First-principles data

triclinic In2Ga6P6SbAs (P1, no. 1)
functional: LDA
remark: doubtful: it includes the strain energy of another functional's geometry
formation energy referenced to the P1 phases of InGa3P3As and InGa3P3Sb: 2.343 meV atom⁻¹